N_O close to the interface of the a-SiO2/a-InGaZnO4 heterostructure, model no. 2, z = 1.5 Å into amorphous InGaZnO4, with z = 0 at interface 1; TASK (remark: one site in one model; the glass itself may hold the carrier; the defect moves or rebonds away from this site; an unsure charge correction; the same calculation in HSE06 missed its lab check); E(+4/0) − EV, with EV of amorphous InGaZnO4: 0.94 eV